formula & system & theory & result \\
\hline
wurtzite Ga₀.₇₅Sc₀.₂₅N containing 12.5 at.% yttrium relative to total cations & fully relaxed, one Ga₃₀Sc₁₂Y₆N₄₈ SQS, uniform switching through the layered hexagonal (P6_3/mmc) structure & r2SCAN & spontaneous polarization (half the charge switched along c) 107.3 μC/cm² \\
wurtzite Al₀.₆₇Sc₀.₃₃N containing 2.08 at.% gadolinium relative to total cations & fully relaxed, one Al₃₁Sc₁₆GdN₄₈ SQS, uniform switching through the layered hexagonal (P6_3/mmc) structure & r2SCAN & spontaneous polarization (half the charge switched along c) 109.8 μC/cm² \\
wurtzite ZnO containing 25 at.% magnesium relative to total cations & fully relaxed, one Zn₃₆Mg₁₂O₄₈ SQS, uniform switching through the layered hexagonal (P6_3/mmc) structure & r2SCAN+rVV10 & spontaneous polarization (half the charge switched along c) 83.3 μC/cm²; mean travel of the anions relative to the cations 1.219 Å; effective charge of an anion over its travel -2.00 e \\
columnar-ordered Sc-substituted wurtzite AlN (Sc on 33.3% of cation sites, filled columns parallel to the c axis) & stress-free conditions, Al₃₂Sc₁₆N₄₈ computational cell, concerted polarization reversal of the whole cell via the layered hexagonal geometry & PBEsol & spontaneous polarization (half the charge switched along c) 109.2 μC/cm² \\
wurtzite AlN containing 4.17 at.% boron relative to total cations & (0001) epitaxial film, biaxial strain of 0%, alloy modelled by one Al₄₆B₂N₄₈ SQS, spatially uniform P reversal passing through hexagonal BN-like layers & PBEsol & spontaneous polarization (half the charge switched along c) 135.9 μC/cm² \\
columnar-ordered Sc-substituted wurtzite GaN (Sc on 50% of cation sites, filled columns parallel to the c axis) & stress-free conditions, Ga₂₄Sc₂₄N₄₈ computational cell, concerted polarization reversal of the whole cell via the layered hexagonal geometry & PBEsol & spontaneous polarization (half the charge switched along c) 103.4 μC/cm² \\
wurtzite AlN containing 16.7 at.% yttrium relative to total cations & (0001) epitaxial film, biaxial strain of +2%, alloy modelled by one Al₄₀Y₈N₄₈ SQS, spatially uniform P reversal passing through hexagonal BN-like layers & r2SCAN+rVV10 & spontaneous polarization (half the charge switched along c) 109.7 μC/cm²; mean travel of the anions relative to the cations 1.054 Å; effective charge of an anion over its travel -3.04 e \\
wurtzite Al₀.₇₅Sc₀.₂₅N containing 8.33 at.% gadolinium relative to total cations & fully relaxed, one Al₃₂Sc₁₂Gd₄N₄₈ SQS, uniform switching through the layered hexagonal (P6_3/mmc) structure & PBEsol & spontaneous polarization (half the charge switched along c) 108.2 μC/cm² \\
polar Pca2₁ phase of ZrO₂ with 6.25 cat.% Y and compensating vacancies on 1.56% of O sites, the Y filling adjacent cation planes perpendicular to b in turn & stress: 0, cell: Zr₃₀Y₂O₆₃, polarization switching: homogeneous, path: via tetragonal & PBEsol & spontaneous polarization (half the charge switched along c) 48.7 μC/cm² \\
wurtzite Al₀.₆₇Sc₀.₃₃N containing 8.33 at.% boron relative to total cations & (0001) epitaxial film, biaxial strain of -2%, alloy modelled by one Al₂₈Sc₁₆B₄N₄₈ SQS, spatially uniform P reversal passing through hexagonal BN-like layers & r2SCAN+rVV10 & spontaneous polarization (half the charge switched along c) 111.8 μC/cm²; mean travel of the anions relative to the cations 1.038 Å; effective charge of an anion over its travel -2.97 e \\
wurtzite Al0.75Sc0.25N with Y on 16.7% of the cation sites & (0001) film at +2% biaxial strain, one quasi-random Al28Sc12Y8N48 cell, uniform polarization reversal through the layered hexagonal structure & LDA & spontaneous polarization (half the charge switched along c) 80.8 μC/cm² \\
wurtzite Al₀.₆₇Sc₀.₃₃N containing 16.7 at.% boron relative to total cations & (0001) epitaxial film, biaxial strain of +1%, alloy modelled by one Al₂₄Sc₁₆B₈N₄₈ SQS, spatially uniform P reversal passing through hexagonal BN-like layers & LDA & spontaneous polarization (half the charge switched along c) 90.4 μC/cm² \\